Calculated properties

* gallium segregated at the Cu(111)∥Ru(0001) coincidence interface, one solute atom per 0.72 nm², matched at 13:12 surface cells, rotated by 16.1°, Ru strained by -2.7% and -2.7%: r2SCAN (remark: not checked against measurements; an idealized interface, with no sites tried inside the Ru; the conductor would break within itself first) free-surface segregation energy of a solute from a substitutional site in bulk Cu to the Cu fracture surface (negative if bound) -0.48 eV
* fcc Cu Σ3(111)[1-10] symmetrical tilt grain boundary with Hf solute, one solute atom per 0.66 nm²: r2SCAN (remark: not checked against measurements) surface segregation energy from a substitutional site in bulk Cu, solute at its most stable site on either fracture surface (negative if bound) -0.11 eV